DFT results

When CeH2CP2O6 in C2/m is calculated with r²SCAN+U, the elastic shear modulus is 28.8 GPa, the elastic modulus is 71.8 GPa, the Poisson ratio is 0.25, the D$_{calc}$ is 3.65 g cm⁻³, the bulk modulus of elasticity is 44.9 GPa and the universal anisotropy index (5G_V/G$_{R}$ + K$_{V}$/K$_{R}$ − 6) is 0.84.